Simulation summary

Crystal; Symmetry; Case; Theory; Remark; Result
Bi2TiZr6; P31m, #157; neutral Bi vacancy (V_Bi), 27 atoms per supercell; r²SCAN; -; density of states within about 0.4 eV of the Fermi energy 0.808 states/eV per atom
Al2Pt3Zr; P6_3/mmc, #194; substitutional Si on the Al site (Si_Al), 1 out of 12; GGA-PBEsol; -; density of states within about 0.4 eV of the Fermi energy 0.427 states/eV per atom
BN2Ti4; Cmcm, #63; substitutional As on the N site (As_N), 1 out of 12; HSE; -; density of states within about 0.4 eV of the Fermi energy 0.307 states/eV per atom
A15 niobium-germanium; -; substitutional Ir on the Ge site (Ir_Ge), x_Ir = 25%; LDA+SOC; -; density of states within about 0.4 eV of the Fermi energy 0.929 states/eV per atom
C2Hf4N3Ti; Immm, #71; substitutional Cl on the C site (Cl_C), 1 out of 6; r²SCAN; -; density of states within about 0.4 eV of the Fermi energy 0.326 states/eV per atom
C3Ta3W; R3m, #160; neutral native W interstitial (W_i), 28 atoms per supercell; GGA-PBEsol; -; density of states within about 0.4 eV of the Fermi energy 0.388 states/eV per atom
CoGeMn; P6_3/mmc, #194; substitutional vanadium on the Mn site, x_V = 16.7%; v2-sregTM; doubtful; "density of states within about 0.4 eV of the Fermi energy 0.786 states/eV per atom; DOS spin polarization near E_F -9.70 %; total spin magnetic moment of the cell 14.71 μB; largest local spin magnetic moment μ_spin 2.699 μB"
Mo9NiSi6; C2, #5; neutral Mo vacancy (V_Mo) (15-fold site), 32 atoms per supercell; r²SCAN+rVV10; -; density of states within about 0.4 eV of the Fermi energy 0.594 states/eV per atom
RuB; P-6m2; Zn substituting for Ru, 12.5% Zn; rev-vdW-DF2; -; density of states within about 0.4 eV of the Fermi energy 0.253 states/eV per atom
double perovskite Ba2CdO6Re; -; substitutional K on the Ba site (K_Ba), 1 out of 8; GAM; -; "density of states within about 0.4 eV of the Fermi energy 0.413 states/eV per atom; DOS spin polarization near E_F 59.00 %; total spin magnetic moment of the cell 2.995 μB; largest local spin magnetic moment μ_spin 0.562 μB"
InNSc2; R-3m, #166; -; SCAN+rVV10; -; density of states within about 0.4 eV of the Fermi energy 0.464 states/eV per atom
D019 SnTi3; P6_3/mmc, #194; substitutional Al on the Sn site (Al_Sn), 1 out of 6; HSE; -; density of states within about 0.4 eV of the Fermi energy 0.712 states/eV per atom
Ag7Ba3In2; R-3m, #166; -; HSE; -; density of states within about 0.4 eV of the Fermi energy 0.436 states/eV per atom
CP3Se3Y8; R-3m, #166; substitutional Zr on the Y site (Zr_Y) (6-fold site), 1 out of 16; GGA-PBEsol; -; density of states within about 0.4 eV of the Fermi energy 0.489 states/eV per atom
AuNiSbSn; P3m1, #156; -; HSE; -; density of states within about 0.4 eV of the Fermi energy 0.310 states/eV per atom
SrIrZnSn; R3m; In substituting for Sn, 1 in 8; GGA-PBEsol; -; density of states within about 0.4 eV of the Fermi energy 0.475 states/eV per atom
Co2Ir5RhZr8; Cm, #8; -; GGA-PBEsol; -; "density of states within about 0.4 eV of the Fermi energy 0.666 states/eV per atom; max. Γ phonon freq. (computed cell) 234.1 cm^-1; ΔE_mix vs. Pm Zr4Rh3Co and Pm Zr4Ir3Co -6.504 meV per atom"
LaN3TaZr; P2_1/m, #11; neutral La antisite on the Zr site (La_Zr), 24 atoms per supercell; HSE; -; density of states within about 0.4 eV of the Fermi energy 0.240 states/eV per atom
Ag9In4; P-43m, #215; -; r²SCAN; -; density of states within about 0.4 eV of the Fermi energy 0.215 states/eV per atom
FeRh4Co; Pmmm; neutral Rh vacancy (next to 4 Co and 8 Rh), 48-atom cell; GGA-PBEsol; doubtful; "density of states within about 0.4 eV of the Fermi energy 1.345 states/eV per atom; DOS spin polarization near E_F -2.74 %; total spin magnetic moment of the cell 14.92 μB; largest local spin magnetic moment μ_spin 2.492 μB"
MgAu2Sn; P4/mmm; neutral Mg-on-Sn antisite, 32-atom cell; GGA-PBEsol; -; density of states within about 0.4 eV of the Fermi energy 0.319 states/eV per atom
Ag7Cu2; C2/m, #12; -; HISS; -; density of states within about 0.4 eV of the Fermi energy 0.215 states/eV per atom
AlGa4Pd; I4/mcm, #140; -; WC; -; density of states within about 0.4 eV of the Fermi energy 0.243 states/eV per atom
eta2-AlCu; C2/m; Ga substituting for Cu (site 2 of 3), 6.67% Ga; GGA-PBEsol; -; density of states within about 0.4 eV of the Fermi energy 0.229 states/eV per atom
Br12CSc7; R3, #146; substitutional Bi on the Sc site (Bi_Sc) (6-fold site), x_Bi = 14.3%; r²SCAN+SOC; doubtful: a missing or small moment may come from starting with too little spin, or none; density of states within about 0.4 eV of the Fermi energy 0.362 states/eV per atom
AsBiHg; P3m1, #156; neutral Bi antisite on the As site (Bi_As), 27 atoms per supercell; r²SCAN+SOC; -; density of states within about 0.4 eV of the Fermi energy 0.270 states/eV per atom
Ir5P2Sc2; P4/mmm, #123; neutral native Ir interstitial (Ir_i), 36 atoms per supercell; r²SCAN; -; density of states within about 0.4 eV of the Fermi energy 0.336 states/eV per atom
ordered Ag2Te0.5Se0.5S2; Cm, #8; -; BEEF-vdW; -; density of states within about 0.4 eV of the Fermi energy 0.477 states/eV per atom
NiRh4; I4/m, #87; neutral Rh vacancy (V_Rh), 30 atoms per supercell; BEEF-vdW; -; density of states within about 0.4 eV of the Fermi energy 1.600 states/eV per atom
CaCo2GeSi; I4mm, #107; -; SCAN+rVV10; -; density of states within about 0.4 eV of the Fermi energy 0.419 states/eV per atom
ordered Ba0.5Sr0.5Mg2; F-43m, #216; -; HSE12s+SOC; -; density of states within about 0.4 eV of the Fermi energy 0.739 states/eV per atom
Zr2RuZn3; R-3m; neutral Zr-on-Ru antisite, 24-atom cell; r²SCAN; -; density of states within about 0.4 eV of the Fermi energy 0.800 states/eV per atom